SrN6 (Fddd, orthorhombic) (P = 2.5 GPa) was studied in HSE06 hybrid DFT (remark: without LO-TO splitting), where its highest optical phonon frequency at Γ equals 2243 cm^-1.
Cd2SeS (C2/m) was studied in DFT (PBEsol) (remark: without LO-TO splitting), where its highest optical phonon frequency at Γ equals 227 cm^-1.
Within r2SCAN+D4, BaSrCu2S2F2 (P4mm) (+3.6% shear strain between [110] and [001]) (remark: without LO-TO splitting) is found to have a highest optical phonon frequency at Γ of 315 cm^-1.
L10 PtCo (P4/mmm, tetragonal) (ε_[001] = -1%, uniaxial) was studied in MEAM (force field) (remark: without LO-TO splitting), where its highest optical phonon frequency at Γ equals 225 cm^-1.
Hg7STe6 (R-3m, rhombohedral) was studied in SevenNet-0 (machine-learned potential) (remark: without LO-TO splitting), where its highest optical phonon frequency at Γ equals 117 cm^-1.
Within DFT (PBEsol), ZrHfCa2P4 (P2/m, monoclinic) (remark: without LO-TO splitting) is found to have a highest optical phonon frequency at Γ of 330 cm^-1.
beta-Mo2ZrO8 (ε_[100] = +1%, uniaxial) was studied in r2SCAN meta-GGA (remark: without LO-TO splitting), where its highest optical phonon frequency at Γ equals 1023 cm^-1.
SnNiF6 (R-3, rhombohedral) was studied in PBEsol+U (remark: without LO-TO splitting), where its highest optical phonon frequency at Γ equals 567 cm^-1.